First-principles data

Compound	Case	Theory	Remark	Mean length of the stretching bonds [Å]
α-cristobalite SiO2(101) with 4.9 single silanols per nm²	band of the symmetric Si-O stretch of O bonded to two Si (mixed with the Si-C stretch of CH2 bonded to C and Si; skeletal bend at Si bonded to C and three O; one mode per cell) at the reacting site after the step O-H* + Si(nPr)(OMe)3 → O-Si(nPr)(OMe)2* + MeOH, 1.6 nm² cell	PBEsol	the product may have lower forms	1.625